Computed values

1. orthorhombic potassium niobate, +1% biaxial strain in the (100) plane: HSE06@PBE calculated E_gap 3.9 eV
2. Al2CuAg2 [#71], +0.5% biaxial strain in the (001) plane: PET-MAD-S 1.6 (machine-learned potential) energy relative to the unstrained structure 0.334 meV per atom, average of the two in-plane principal stresses (tension taken as positive) 0.706 GPa
3. calcium titanate (CaTiO3) [#221], on the lattice of SrTiO3: PBE G_H 93.06 GPa, aggregate Young's modulus Y (VRH) 230.5 GPa, elastic constant C11 275.4 GPa, elastic constant C12 82.50 GPa, elastic constant C44 90.87 GPa; vs lab value: CaTiO3 (perovskite, Pnma): shear modulus 104 GPa (isotropic aggregate)
4. TaHfC2 [#166]: rSCAN (remark: doubtful: it includes the strain energy of another functional's geometry) E_f -1.0 eV/atom